DFT results

Task: estimate the PBEsol+SOC result for D022 VPd₃ (remark: not the ground state).
Answer: net spin moment 0.09 Bohr magnetons per atom

Task: estimate the r2SCAN result for monoclinic Nb₂MnIr₃ intermetallic (P2/m, no. 10).
Answer: net spin moment 0.33 Bohr magnetons per atom

Task: estimate the PBEsol result for the (001) facet of monoclinic ruthenium cobalt silicide RuCoSi₂ (P2₁, no. 4) (film 9.2 angstroms in thickness).
Answer: net spin moment 0.00 Bohr magnetons per atom

Q: What does PBEsol give for monoclinic potassium samarium palladium oxide KSmPdO₃ (C2/m, no. 12)?
A: The net spin moment is 0.83 Bohr magnetons per atom.

Q: What does PBEsol give for a slab cut parallel to the (101) plane of calcium cobalt antimonide CaCoSb₂ (≈8-Å-thick layer, indices in the ordered crystal's lattice basis)?
A: The net spin moment is 0.00 Bohr magnetons per atom.

Q: What does r2SCAN give for the (110) facet of cubic TaNbMoCr intermetallic (F4̄3m, no. 216) (film 6.6 angstroms in thickness)?
A: The net spin moment is 0.57 Bohr magnetons per atom.

Task: estimate the r2SCAN result for monoclinic FePdNi₄ intermetallic (C2/m, no. 12).
Answer: net spin moment 1.05 Bohr magnetons per atom

Q: What does PBEsol give for a (100) film of Y2Zn2Al (about 10 Å thick (on the ordered crystal's own axes), with Gd for the outermost Y)?
A: The net spin moment is 1.02 Bohr magnetons per atom.

Task: estimate the HSE06 result for orthorhombic Ti₄CoIr₃ intermetallic (Cmmm, no. 65).
Answer: net spin moment 0.27 Bohr magnetons per atom

Q: What does r2SCAN give for the (112̄0) facet of rhombohedral CoCuAl₅ intermetallic (R3m, no. 160) (film 4.2 angstroms in thickness) (remark: doubtful)?
A: The net spin moment is 0.18 Bohr magnetons per atom.

Q: What does HSE06 give for the (100) facet of tetragonal lanthanum iron aluminum oxide La₂FeAlO₆ (I4/m, no. 87) (film 8.1 angstroms in thickness) (remark: not the ground state)?
A: The net spin moment is 0.50 Bohr magnetons per atom.

Q: What does HSE06 give for MnNi4Si5Ge (Cm)?
A: The net spin moment is 0.40 Bohr magnetons per atom.

Task: estimate the HISS result for the (010) surface of Ba2CoB2O6 (C2/m) (7.9 Å film) (remark: not the ground state).
Answer: net spin moment 0.27 Bohr magnetons per atom

Q: What does r²SCAN+rVV10 give for trigonal Co₂PtNiCu₄ intermetallic (P3m1, no. 156)?
A: The net spin moment is 0.50 Bohr magnetons per atom.

Q: What does PBEsol give for CoPt4Ni4 (I4/mmm)?
A: The net spin moment is 0.67 Bohr magnetons per atom.

Q: What does HSE06 give for the (010) surface of IrF4 (Fdd2) (14.3 Å film)?
A: The net spin moment is 0.33 Bohr magnetons per atom.

Q: What does PBEsol give for the (100) facet of monoclinic nickel platinum fluoride Ni₂PtF₈ (C2/m, no. 12) (film 9.2 angstroms in thickness) (remark: not the ground state)?
A: The net spin moment is 0.36 Bohr magnetons per atom.

Task: estimate the PBEsol result for orthorhombic ZrFeNi₂Pd₂ intermetallic (Imm2, no. 44).
Answer: net spin moment 0.60 Bohr magnetons per atom

Task: estimate the PBEsol+SOC result for a slab cut parallel to the (110) plane of CrIr₄ intermetallic (~8 Å slab cut parallel to the {210} planes of the cubic parent structure).
Answer: net spin moment 0.18 Bohr magnetons per atom

Task: estimate the r2SCAN result for the (112̄0) facet of rhombohedral lanthanum zinc chromium oxide La₂ZnCrO₆ (R3̄, no. 148) (film 11.1 angstroms in thickness).
Answer: net spin moment 0.20 Bohr magnetons per atom

Q: What does LDA give for a slab cut parallel to the (001) plane of Fe₄Zn₃ intermetallic (approx. thickness: 10 Å, orientation: {100} (parent cubic basis), substitution: In for outermost Zn)?
A: The net spin moment is 1.14 Bohr magnetons per atom.

Task: estimate the PBEsol result for the (110) surface of Cs4CrTe4 (I-42m) (5.3 Å film).
Answer: net spin moment 0.22 Bohr magnetons per atom

Task: estimate the r2SCAN result for orthorhombic Ni₂Co₅Ru₃ intermetallic (Amm2, no. 38).
Answer: net spin moment 1.12 Bohr magnetons per atom

Task: estimate the r2SCAN result for the (112̄0) facet of rhombohedral Co₃AgCu₃ intermetallic (R3m, no. 160) (film 3.8 angstroms in thickness).
Answer: net spin moment 0.83 Bohr magnetons per atom